First-principles data

DFT (r2SCAN) gives Cu<sub>2</sub>AlBS<sub>4</sub> (Pmn2<sub>1</sub>) a magnetic moment per atom of 0.0 μB per atom.

DFT (r2SCAN) predicts that Ba2LaRuO6 (P21) has a magnetic moment per atom of 0.0 μB per atom.

DFT (PBE) predicts that CaPd<sub>2</sub>Sb (Fm-3m) has a magnetic moment per atom of 0.0 μB per atom.

rev-vdW-DF2 predicts that rubidium iodide (RbI) (P6<sub>3</sub>/mmc) has a magnetic moment per atom of 0.0 μB per atom.

DFT (r2SCAN) gives UAs (Pm-3m) a magnetic moment per atom of 1.5 μB per atom.

DFT (r2SCAN) predicts that ordered Ta<sub>1.5</sub>Nb<sub>1.5</sub>Au (R32) (remark: the magnetic order is undecided) has a magnetic moment per atom of 0.2 μB per atom.

DFT (r2SCAN) predicts that SnMoN<sub>2</sub>S (P3m1) has a magnetic moment per atom of 0.0 μB per atom.

DFT (r2SCAN) gives Tl<sub>3</sub>CuBr<sub>5</sub> (C2/c) a magnetic moment per atom of 0.1 μB per atom.

DFT (r2SCAN) gives CaSbF<sub>7</sub> (Imma) a magnetic moment per atom of 0.0 μB per atom.

r2SCAN+rVV10 predicts that Tl<sub>2</sub>MnCr<sub>2</sub>O<sub>6</sub> (C2/c) (remark: the magnetic order is undecided) has a magnetic moment per atom of 0.0 μB per atom.

DFT (r2SCAN) predicts that Li<sub>4</sub>CaEuPb<sub>2</sub> (P4/mmm) has a magnetic moment per atom of 0.0 μB per atom.

r2SCAN+U predicts that Li<sub>2</sub>Fe<sub>2</sub>NbO<sub>6</sub> (P1) has a magnetic moment per atom of 0.0 μB per atom.

r2SCAN+rVV10 gives TlBe<sub>2</sub>F<sub>5</sub> (P321) a magnetic moment per atom of 0.0 μB per atom.

r2SCAN+rVV10 predicts that lutetium oxychloride (LuOCl) (Pmmn) has a magnetic moment per atom of 0.0 μB per atom.

DFT (r2SCAN) gives Sc3Ni2Si (Cmcm) a magnetic moment per atom of 0.0 μB per atom.

optB86b-vdW gives OH<sub>2</sub>BrCl<sub>3</sub> (Cm) a magnetic moment per atom of 0.0 μB per atom.

r2SCANh predicts that MgZn<sub>2</sub>Be<sub>3</sub>Se<sub>6</sub> (C222) has a magnetic moment per atom of 0.0 μB per atom.

hybrid DFT (HSE06) predicts that LaBiO3 (P21/m) has a magnetic moment per atom of 0.0 μB per atom.

DFT (PBE) gives Li<sub>2</sub>PtGa (F-43m) a magnetic moment per atom of 0.0 μB per atom.

DFT (r2SCAN) predicts that Co<sub>3</sub>NiSi<sub>2</sub> (P2<sub>1</sub>/m) has a magnetic moment per atom of 0.4 μB per atom.

rev-vdW-DF2 predicts that LiErS<sub>2</sub> (P6<sub>3</sub>/mmc) (remark: 4f moments left out) has a magnetic moment per atom of 0.0 μB per atom.

DFT (r2SCAN) gives TiNi<sub>2</sub>Zn (Fm-3m) a magnetic moment per atom of 0.0 μB per atom.

r2SCAN+U+rVV10 predicts that CoTe2I4 (P2/c) has a magnetic moment per atom of 0.0 μB per atom.

DFT (PBE) gives Cs<sub>4</sub>Pd<sub>2</sub>Sn<sub>9</sub> (P4) a magnetic moment per atom of 0.0 μB per atom.